DFT results

Calculations on N in P6_3/mmc, no. 194 (+2% biaxial (0001) strain at constant perpendicular cell length) with LDA yield an electron effective mass m* of 1.68 m_e.
Calculations on RbCdBiBr6 in P312 with r²SCAN (remark: doubtful: two programs disagree under PBEsol) yield an electron effective mass m* of 1.09 m_e.